Calculated properties

V2(PO4)3 [P21/c] by r2SCAN+U → mean Bader basin volume (V) 6.4 Å³, mean Bader basin volume (P) 2.7 Å³, mean Bader basin volume (O) 15.2 Å³
Ca₃Te₂ [R-3m] by r2SCAN+rVV10 → states at the Fermi level 0.25 per eV per atom